{"formula": "bare Mo(110) versus amorphous SiO2 with 4.1 OH per nm²", "case": "initial uptake of tricarbonyl(cycloheptatriene)molybdenum after the inhibitor butanal (100 Pa; a full layer wherever it stays), precursor at 10 Pa", "xc": "transition-state theory on r2SCAN+rVV10 (no better than guessing on published processes)", "remark": "this method missed its lab check on sticking probabilities; first steps on ideal surfaces, not a film's selectivity; one patch of a glass that a learned potential made; the slab has a lower form; this approach missed its lab check on selectivity; uptake on Mo(110) may be too low; uptake on SiO2 may be too low", "lg of the substrate-to-substrate uptake rate ratio, Mo(110) divided by SiO2, T = 150 °C": -42.8}